When a surface Hf atom (bonded to 6 O, and to F of the adsorbate; 3.0 Å below the adsorbate-free surface's top heavy atom) beside reacted HF (split into F (on Hf) and H (on O)) on amorphous HfO2 with 6.7 OH per nm² (coverage 0.84 per nm²) is calculated with HSE06 ΔSCF on r2SCAN+rVV10 geometries (remark: its lab check passed, but had no case like this; one small patch, and a learned potential made the glass; other products may be lower; less sure for a transition metal in a compound), the core-level Hf 4f7/2 binding-energy shift (relative to the substrate's own line) is 0.64 eV.

When a Hf atom (in a molecule with no bond to the surface; bonded to 12 C) of intact adsorbed HfCp2Me2 on amorphous SiO2 with 4.1 OH per nm² (coverage 0.69 per nm²) is calculated with r2SCAN ΔSCF on r2SCAN+rVV10 geometries (remark: not checked against measurements; one small patch, and a learned potential made the glass; the surface is metastable, as it has a lower form; less sure for a transition metal in a compound), the core-level Hf 4f7/2 binding-energy shift (relative to Hf bonded to 12 C in gaseous HfCp2Me2) is -0.17 eV, the initial-state part of the Hf 4f7/2 shift (relative to Hf bonded to 12 C in gaseous HfCp2Me2) is 0.45 eV and the final-state (screening) part of the Hf 4f7/2 shift (relative to Hf bonded to 12 C in gaseous HfCp2Me2) is -0.62 eV.

We ran PBEsol ΔSCF on r2SCAN+rVV10 geometries on a Hf atom (in Cl3Hf; bonded to 3 Cl, and to 2 N of the surface) of the adsorbed product of the step N-H* + HfCl4 → N-HfCl3* + HCl on β-Si₃N₄ (101̄0) with surface densities of 4.5 nm⁻² for NH₂ and 4.5 nm⁻² for NH (surface coverage 0.76 nm⁻²) (remark: not checked against measurements; the product may have lower forms; less sure, as electrons probably drifted into a level that the hole pulls down; less sure for a transition metal in a compound) and found that its core-level Hf 4f7/2 binding-energy shift (relative to Hf bonded to 4 Cl in gaseous HfCl4) is -3.13 eV.